Simulation summary

Within DFT-r2SCAN, hexagonal CaGdAgF6 (P-6, no. 174) is found to have a formation enthalpy of -3.64 eV/atom. Within DFT-r2SCAN, hexagonal Cu5As (P-62m, no. 189) is found to have a formation enthalpy of 0.04 eV/atom. Within r²SCAN+rVV10, monoclinic Na2Cd3Cl8 (C2/m, no. 12) is found to have a formation enthalpy of -1.64 eV/atom. monoclinic Tl2ThTe3 (C2/m, no. 12) was studied in r²SCAN+rVV10, where its formation enthalpy equals -0.93 eV/atom. Rb5ErMo4O16 (P2/c) was studied in DFT-r2SCAN, where its formation enthalpy equals -2.45 eV/atom. orthorhombic CaLaAgS3 (Pnma, no. 62) was studied in DFT-r2SCAN, where its formation enthalpy equals -1.83 eV/atom. Within DFT-r2SCAN, NpNi2 (Fd-3m) is found to have a formation enthalpy of -0.31 eV/atom. trigonal Sr2YS3 (P-3m1, no. 164) was studied in DFT-r2SCAN, where its formation enthalpy equals -2.37 eV/atom. Within r²SCAN+rVV10, Cs3ScPo3 (C2/m) is found to have a formation enthalpy of -1.19 eV/atom. Within DFT-r2SCAN, monoclinic Sc3Ni2Cu2 (C2/m, no. 12) is found to have a formation enthalpy of -0.27 eV/atom. Within DFT-r2SCAN, tetragonal La14AlBi (P4/mmm, no. 123) is found to have a formation enthalpy of -0.19 eV/atom. Within DFT-r2SCAN, Ti3Zn2O (P4132) is found to have a formation enthalpy of -1.15 eV/atom. Within DFT-r2SCAN, hexagonal HfPdGa (P-62m, no. 189) is found to have a formation enthalpy of -0.74 eV/atom. TiTaAl (P63/mmc) was studied in DFT-r2SCAN, where its formation enthalpy equals -0.35 eV/atom. triclinic CuNiSe2 (P-1, no. 2) was studied in DFT-r2SCAN, where its formation enthalpy equals -0.26 eV/atom. Within DFT-r2SCAN, orthorhombic Hf2ZrPdCu2Al3 (Amm2, no. 38) is found to have a formation enthalpy of -0.59 eV/atom. RbHgPuSe3 (Cmcm) was studied in r²SCAN+rVV10, where its formation enthalpy equals -1.31 eV/atom. hexagonal Sr2Sn3Bi3 (P-62m, no. 189) was studied in r²SCAN+rVV10, where its formation enthalpy equals -0.43 eV/atom. Within r²SCAN+U+rVV10, AgNiCl4 (P2/m) is found to have a formation enthalpy of -0.73 eV/atom. rhombohedral Y2MgTe3 (R-3c, no. 167) was studied in r²SCAN+rVV10, where its formation enthalpy equals -1.31 eV/atom. trigonal Tl3Cu2SnBr9 (P-3m1, no. 164) was studied in r²SCAN+rVV10, where its formation enthalpy equals -0.72 eV/atom. Within DFT-r2SCAN, tetragonal Y2AlSn2 (P4/mbm, no. 127) is found to have a formation enthalpy of -0.60 eV/atom. orthorhombic KCuNiF6 (Imma, no. 74) was studied in r²SCAN+U, where its formation enthalpy equals -2.20 eV/atom. LuFe2 (P63/mmc) was studied in DFT-r2SCAN, where its formation enthalpy equals -0.04 eV/atom. monoclinic NaCo(HCO2)3 (C2, no. 5) was studied in r²SCAN+U, where its formation enthalpy equals -1.20 eV/atom. monoclinic Ca2ZnRhO6 (P2_1/c, no. 14) was studied in DFT-r2SCAN, where its formation enthalpy equals -1.91 eV/atom. orthorhombic La2MgRh2 (Immm, no. 71) was studied in DFT-r2SCAN, where its formation enthalpy equals -0.64 eV/atom. orthorhombic Y4Al5Si6 (Cmc2_1, no. 36) was studied in DFT-r2SCAN, where its formation enthalpy equals -0.46 eV/atom. Within DFT-r2SCAN, rhombohedral YTiN2 (R-3m, no. 166) is found to have a formation enthalpy of -1.83 eV/atom. Within DFT-r2SCAN, La3Pt4Zn4 (Immm) is found to have a formation enthalpy of -0.96 eV/atom. Within DFT-r2SCAN, LaPdGa (P-62m) is found to have a formation enthalpy of -0.87 eV/atom. Within DFT-r2SCAN, monoclinic RbPbMoO5 (C2/c, no. 15) is found to have a formation enthalpy of -1.84 eV/atom.